With strained cells' stresses (r²SCAN+rVV10), we obtain for Zn3Al2Te6 (C2, no. 5) (temperature: 900, bands: hse06, carriers: electrons, doping: 19) a longitudinal modulus C_L as entered in AMSET of 73 GPa.